Computed values

According to HSE06, a nearest-neighbor B_Si–Hf_Si pair in β-trisilicon tetranitride (in its lowest form at each charge) (remark: not checked against measurements) has a ΔEf (q = -1, EF = E_VBM) at a hydrostatic volume change ΔV/V0 = -1.5% of 113 meV, a ΔEf (q = -1, EF = E_VBM) at a hydrostatic volume change ΔV/V0 = +1.5% of -117 meV, a formation energy at -2% (001) biaxial strain relative to the unstrained crystal, charge state -1, Fermi level at the valence band maximum of 90 meV, a change in defect formation energy at -1% strain under uniaxial stress along [100] for charge state -1, most favorable orientation, Fermi level at the VBM of -32 meV and a change in defect formation energy at +1% strain under uniaxial stress along [100] for charge state -1, most favorable orientation, Fermi level at the VBM of -115 meV.
According to binary-encounter-Bethe (BEB) theory on G0W0 levels//ωB97X-D3(BJ), gaseous InH2(NiPr2) (name: (diisopropylamido)dihydridoindium) (remark: this method missed its lab check) has a total electron-impact ionization cross section at the peak of 25.7 Å².
According to ωB97X-D3(BJ), the oxo-transfer reaction MoBr4 + N2O → MoOBr4 + N2 in the gas phase has a Mo Hirshfeld charge (first reactant) of 0.49 e, a reacting N-O bond distance in reactant 2 of 1.18 Å, a MBO(N–O) for the reacting bond in the second reactant of 1.74 and a q_Hirshfeld(N) at the reaction site in reactant 2 of 0.22 e.
According to r²SCAN molecular dynamics, one impact of a neutral 35 eV Ar atom on bare Mo(110) (incident along the normal, aimed at a point 0.1 Å from the highest Mo atom, on a line that passes 0.10 Å from Mo at the top and 1.47 Å from Mo 2.1 Å below the top, slab at 0 K, depths below the host's highest atom, negative above it) (remark: one trajectory, not a mean) has a slab kinetic energy at 34.5 fs of 23.07 eV, a slab kinetic energy at 44.6 fs of 15.87 eV, a slab kinetic energy at 54.7 fs of 16.04 eV, a slab kinetic energy at 64.8 fs of 15.18 eV, a slab kinetic energy at 107.4 fs of 7.20 eV and a slab kinetic energy at 695.7 fs of 5.34 eV.
At the LDA on r²SCAN+rVV10 geometries level, an isolated slab with 5 metal-atom layers built from bulk P42/nmc Hf0.5Zr0.5O2 in the (101) orientation (indexed on a 3.6 × 3.6 × 5.2 Å cell, Hf and Zr in alternate planes, with 4 × (O added as a peroxide) on each face per 45 Å² cell) (remark: not checked against measurements; it may have no barrier to the lower form; only metastable) shows a surface formation energy (mean of both faces, relative to the crystal and free O2 at 0 K) of 1.6 J/m2, an energy with respect to the bulk monoclinic (P21/c) phase and isolated O2 at 0 K of 527.0 meV per cation and an absolute difference in E_vac between the top and bottom surfaces of 0.05 eV.
At the ωB97M-V/SMD//B3LYP-D4 with no outer waters level, the aqueous conversion of [VO(C2H3O2)(H2O)4]⁺ (distorted octahedral, doublet, ligand bound by 1 carboxyl O) to [VO(C2H3O2)(H2O)3]⁺ (square pyramidal, doublet, ligand bound by 1 carboxyl O) (balanced by liquid water; ligand, in any protonation state: acetate) (remark: not checked against measurements) shows a standard free energy change ΔG° at 25 °C of 8.3 kJ/mol.
According to HSE06+rVV10 on r²SCAN+rVV10 geometries, single Sn atom on freestanding pristine monolayer PtSe2 in the 1T phase (remark: the same calculation in r2SCAN+rVV10 missed its lab check; may not be converged; at its deepest site the atom has taken the place of one Pt, which it pushed off) has an E_sheet + E_free atom − E_sheet+atom at the most stable site of 2.40 eV.
According to ωB97M-V//r²SCAN+rVV10, the reaction GaCl3(g) + H* → GaCl2* + HCl(g) (exchange with a surface group; the two bonds swap partners) at a surface Sn atom next to Ge on H-covered Ge(001)-2×1 (2.56 nm² cell) (remark: not checked against measurements) has an E_ads before reaction (negative = bound) of -0.89 eV, a net reaction energy including product desorption, from separated reactants to separated products of -0.08 eV, a pre-desorption reaction energy, from separated reactants to adsorbed products of -0.40 eV and a desorption energy E_des (gaseous product) of 0.32 eV.